r2SCAN with spin–orbit coupling predicts that L12 LiAl₃ (remark: not checked against measurements) has a Sharvin conductance per unit area through the (001) plane of 0.917 ×10¹⁵ S/m², a Sharvin conductance per unit area through the (110) plane of 0.925 ×10¹⁵ S/m², a Sharvin conductance per unit area through the (111) plane of 0.901 ×10¹⁵ S/m² and an average Sharvin conductance per unit area over all plane orientations of 0.919 ×10¹⁵ S/m².
transition-state theory on HSE06-D3(BJ)//r2SCAN+rVV10 predicts that the reaction [C6H5N]H* + MoCl5 → [C6H5N]MoCl4* + HCl at a full inhibitor layer of aniline (bound by aniline → C6H6N* + H*; 1.4 per nm²) on dried amorphous SiO2, with strained, exposed Si and 1.4 free OH per nm² (1.45 nm² cell, gas at 10 Pa) (remark: not checked against measurements; one patch of a glass that a learned potential made; the slab has a lower form; with estimated vibrations) has a −kB d ln k_des/d(1/T) of the gaseous product at 400 °C of 0.43 eV and a log10 k_des (k_des in s⁻¹) for the gaseous product at 400 °C of 11.9.